Calculated properties

Crystal  Symmetry  System  Functional  O QTAIM charge (single atom, 3.9 Å from the defect centre, lower-valued of 2 site types there) [e]  Bader charge of one O atom 3.9 Å from the defect center (higher value of the 2 types at that distance) [e]  Bader charge of one Hf atom 4.1 Å from the defect center [e]  Bader charge of one O atom 4.6 Å from the defect center [e]  Bader charge of one O atom 4.9 Å from the defect center [e]
monoclinic HfO2  P21/c  S on O's site next to Zr on Hf's site, charge 0, on the O site with 3 Hf at 2.04 to 2.14 Å  DFT-r2SCAN  -1.35  -1.29  2.64  -1.34  -1.33